With PET-OMAD-S (machine-learned potential), we obtain for ordered PbSnS1.2Te0.8 (Cm) (biaxial ε∥ = -2.4%, (100) plane) an energy difference ΔE with respect to the unstrained lattice of 12.84 meV/atom and a mean in-plane stress (negative in compression) of -3.330 GPa. With PET-OMAD-S (machine-learned potential), we obtain for Ti2W5 (Fmmm) (under uniaxial strain of +1% in the [100] direction) an energy difference ΔE with respect to the unstrained lattice of 1.007 meV/atom and a uniaxial stress (tension positive) of 2.062 GPa. Calculations on zincblende zinc(II) sulfide (+2.25% shear deformation between [001] and [110]) with DFT-PBEsol yield an energy difference ΔE with respect to the unstrained lattice of 1.490 meV/atom and a τ_shear of 1.101 GPa. Calculations on corundum V2O3 (R-3c) (-0.75% biaxial strain in the (0001) plane) with SevenNet-0 (machine-learned potential) (remark: doubtful: it relaxed to a cell whose proportions differ from the given one's by over 8%) yield an energy difference ΔE with respect to the unstrained lattice of 0.762 meV/atom and a mean in-plane stress (negative in compression) of -1.467 GPa. With DFT-PBE, we obtain for ordered Cd0.25Zn0.75O (Amm2) (biaxially strained by +4.5% in the (001) plane, cell otherwise fixed) an energy difference ΔE with respect to the unstrained lattice of 36.48 meV/atom and a mean in-plane stress (negative in compression) of 9.003 GPa. Calculations on ScTaCl8 (P2) (+1% biaxial strain in the (001) plane) with PET-OMat-S+D3(BJ) (machine-learned potential) yield an energy difference ΔE with respect to the unstrained lattice of 0.567 meV/atom and a mean in-plane stress (negative in compression) of 0.334 GPa. With MACE-MPA-0 (machine-learned potential), we obtain for ordered Be5Zn0.5Cd0.5O6 (P1) (biaxial ε∥ = +2%, (010) plane) an energy difference ΔE with respect to the unstrained lattice of 6.276 meV/atom and a mean in-plane stress (negative in compression) of 6.005 GPa. Calculations on Mg2ZnO3 (P3m1) (biaxially strained by +1.6% in the (0001) plane, cell otherwise fixed) with rigid-ion Morse (force field) yield an energy difference ΔE with respect to the unstrained lattice of 5.621 meV/atom and a mean in-plane stress (negative in compression) of 4.535 GPa. With MEAM (force field), we obtain for Fe4Co (Fmmm) (+4.5% shear deformation between [100] and [010]) an energy difference ΔE with respect to the unstrained lattice of 9.364 meV/atom and a τ_shear of 5.753 GPa. Calculations on Ti4CrAlN2 (P-6m2) (+1% uniaxial strain along [0001]) with MACE-MPA-0 (machine-learned potential) yield an energy difference ΔE with respect to the unstrained lattice of 0.989 meV/atom and a uniaxial stress (tension positive) of 2.451 GPa. With revPBE, we obtain for an ultrathin sheet of MoSeTe (uniaxially strained in-plane by +1.5%, normal to a shortest lattice vector, remaining dimensions unchanged) an energy difference ΔE with respect to the unstrained lattice of 1.925 meV/atom and a uniaxial stress (tension positive) of 1.305 N/m. With DFT-PBEsol, we obtain for Al2GaP3 (Cc) (biaxially strained by +3% in the (001) plane, cell otherwise fixed) an energy difference ΔE with respect to the unstrained lattice of 22.51 meV/atom and a mean in-plane stress (negative in compression) of 5.621 GPa. Calculations on ordered InP0.8Sb0.2 (R3m) (biaxial ε∥ = -1%, (11-20) plane) with DFT-PBEsol yield an energy difference ΔE with respect to the unstrained lattice of 1.648 meV/atom and a mean in-plane stress (negative in compression) of -1.054 GPa. Calculations on rhombohedral germanium monotelluride (biaxially strained by -1.5% in the (11-20) plane, cell otherwise fixed) with DFT-PBEsol yield an energy difference ΔE with respect to the unstrained lattice of 4.538 meV/atom and a mean in-plane stress (negative in compression) of -1.833 GPa. With DFT-PBEsol, we obtain for Pb3Zr2TiO9 (Pm) (+1.6% biaxial strain in the (010) plane, other dimensions held) an energy difference ΔE with respect to the unstrained lattice of 5.523 meV/atom and a mean in-plane stress (negative in compression) of 3.899 GPa. Calculations on ordered PbSnSTe0.5Se0.5 (Pmm2) (biaxially strained by +3% in the (001) plane, cell otherwise fixed) with DFT-PBE yield an energy difference ΔE with respect to the unstrained lattice of 14.50 meV/atom and a mean in-plane stress (negative in compression) of 2.468 GPa. With EAM (force field), we obtain for CsCl-type iron monoaluminide (biaxial ε∥ = +0.8%, (001) plane) an energy difference ΔE with respect to the unstrained lattice of 0.442 meV/atom and a mean in-plane stress (negative in compression) of 0.644 GPa. Calculations on TiHfCN (P4/mmm) (biaxial ε∥ = +2%, (001) plane) with PET-MAD-S 1.6 (machine-learned potential) yield an energy difference ΔE with respect to the unstrained lattice of 15.55 meV/atom and a mean in-plane stress (negative in compression) of 10.75 GPa. Calculations on lithium ditungstate (Li2W2O7) (P-1) (biaxial ε∥ = +2%, (001) plane) with DFT-PBEsol yield an energy difference ΔE with respect to the unstrained lattice of 2.999 meV/atom and a mean in-plane stress (negative in compression) of 2.314 GPa. With DFT-PBE, we obtain for Na3Ag2Cl5 (C2/m) (ε = +1.5% along [001], all other strain components zero) an energy difference ΔE with respect to the unstrained lattice of 0.235 meV/atom and a uniaxial stress (tension positive) of 0.643 GPa. Calculations on WMo2 (P-3m1) (-1% biaxial strain in the (0001) plane) with EAM (force field) yield an energy difference ΔE with respect to the unstrained lattice of 4.881 meV/atom and a mean in-plane stress (negative in compression) of -4.951 GPa. Calculations on Ni4SiGe3 (Pm) (-2.4% biaxial strain in the (100) plane) with DFT-PBEsol (remark: doubtful) yield an energy difference ΔE with respect to the unstrained lattice of 10.90 meV/atom. Calculations on NbRu3O8 (R-3) (under uniaxial strain of -1.2% in the [1-100] direction) with GFN1-xTB (tight binding) yield an energy difference ΔE with respect to the unstrained lattice of 0.294 meV/atom and a uniaxial stress (tension positive) of -1.245 GPa. With PET-OMat-S (machine-learned potential), we obtain for Sr2HfNbO6 (I4/m) (biaxial ε∥ = -1.5%, (100) plane) an energy difference ΔE with respect to the unstrained lattice of 5.726 meV/atom and a mean in-plane stress (negative in compression) of -4.507 GPa.